1. La6PTe5 [C2/m]: r2SCAN+rVV10 states at the Fermi level per eV per atom of its element (La 5d) 0.82, states at the Fermi level per eV per atom of its element (La 4f) 0.14, states at the Fermi level per eV per atom of its element (P 3p) 0.036, states at the Fermi level per eV per atom of its element (Te 5s) 0.003, states at the Fermi level per eV per atom of its element (Te 5p) 0.061
2. Sc<sub>8</sub>Ge<sub>3</sub>BiTe<sub>4</sub> [R-3m]: r²SCAN states at the Fermi level per eV per atom of its element (Sc 3d) 0.34, states at the Fermi level per eV per atom of its element (Ge 4s) 0.001, states at the Fermi level per eV per atom of its element (Ge 4p) 0.058, states at the Fermi level per eV per atom of its element (Bi 6s) 0.001, states at the Fermi level per eV per atom of its element (Bi 6p) 0.054, states at the Fermi level per eV per atom of its element (Te 5s) 0.001